compound & space group & theory & highest long-lived on-site d-electron moment in the paramagnetic (PM) phase [Bohr magnetons] & largest instantaneous d-shell moment m_inst [Bohr magnetons] \\
\hline
Fe3LaO4 & Pm-3n & PBEsol+DMFT & 3.569 & 3.637 \\